Computed values

We ran HSE06 on Li on the Mg site in wolframite-type MgMoO4 (space group #13) and found that its ε(0/+) − E_v is 0.73 eV, its donor ionization energy (0/+) is 3.22 eV, its acceptor ionization energy (-/0) is 0.91 eV and its E_c − ε(-/0) is 3.04 eV.